Rh2CuAl (space group P2/m) by MACE-MPA-0 (machine-learned potential) → B_0 181 GPa
Ta2Mo8AlNi (space group P-1, triclinic) by PET-OMat-S (machine-learned potential) → B_0 211 GPa
ZrTiSi2Se2 (space group P4mm, tetragonal) by PET-MAD-S 1.6 (machine-learned potential) → B_0 84 GPa
Cd2SeTe (space group Pmn21) by bond-order (force field) → B_0 43 GPa
LaTlTe2 (space group R-3m, rhombohedral) by DFT (PBEsol) → B_0 33 GPa
TaCoCu4 (space group F-43m) by DFT (PBEsol) → B_0 209 GPa
MnCo2In3 (space group P4/mmm, tetragonal) by DFT (PBEsol) → B_0 121 GPa
Pb2Ge3 (space group R3m, rhombohedral) by PET-OMat-S (machine-learned potential) → B_0 39 GPa
AgAlFBr3 (space group P1, triclinic) by PET-MAD-S 1.6 (machine-learned potential) → B_0 7 GPa
MgP2O6 (space group P-31m, trigonal), on the lattice of MgAs2O6 by MACE-MPA-0 (machine-learned potential) → B_0 68 GPa
Pb3GeSe4 (space group R-3m, rhombohedral) by rVV10 → B_0 27 GPa
Ti4PbN2 (space group Cmcm, orthorhombic) by PET-OMAD-S (machine-learned potential) → B_0 169 GPa
Ti3Pd5 (space group P4/mmm, tetragonal) by DFT (r2SCAN) → B_0 177 GPa
MgCu2SiTe4 (space group Amm2) by SevenNet-l3i5 (machine-learned potential) → B_0 41 GPa
BaSnS3 (space group Pm-3m, cubic), at 12 GPa by DFT (LDA) → B_0 122 GPa
Pd5Pt (space group P-62m, hexagonal), on the lattice of Pd5Ni by DFT (PBEsol) → B_0 272 GPa
Fe6Co (space group R-3m, rhombohedral) by rVV10 → B_0 185 GPa
TePCl (space group P3m1, trigonal) by DFT (LDA) → B_0 40 GPa
Al2SSeTe (space group Cm, monoclinic), on the lattice of Ga2SSeTe by SevenNet-l3i5 (machine-learned potential) → B_0 23 GPa
NaTe (space group P6_3/mmc, hexagonal), at 0.5 GPa by DFT (PBEsol) → B_0 27 GPa
L12 Cu3Al (space group Pm-3m) by DFT (r2SCAN) → B_0 147 GPa
AgAlGeS4 (space group C2, monoclinic) by PET-MAD-S 1.6 (machine-learned potential) → B_0 39 GPa
Cs2CuAuCl6 (space group I4/mmm, tetragonal) by GAM → B_0 14 GPa
YPd2 (space group Fd-3m, cubic) by PET-OMat-S (machine-learned potential) → B_0 114 GPa
Au6NiBi (space group P4/mmm, tetragonal), on the lattice of Pd6NiBi by DFT (r2SCAN) → B_0 276 GPa
Rb2SCl4 (space group I4/mmm, tetragonal) by DFT (PBEsol) → B_0 12 GPa
Ru12Al2In (space group I4/m, tetragonal) by PET-OMat-S (machine-learned potential) → B_0 227 GPa
LiZrCoSi (space group P-43m, cubic) by MACE-MPA-0 (machine-learned potential) → B_0 130 GPa
TiTaO4 (space group P21/c) by MACE-MPA-0 (machine-learned potential) → B_0 185 GPa
Ta8Mo (space group I4/mmm, tetragonal) by DFT (r2SCAN) → B_0 209 GPa
Y4N2STeSe (space group P-1, triclinic), P-1 order with 80% unlike pairs by SevenNet-l3i5+D3(BJ) (machine-learned potential) → B_0 59 GPa
Rb2Sb2TeSe3 (space group P1) by DFT (PBEsol) → B_0 12 GPa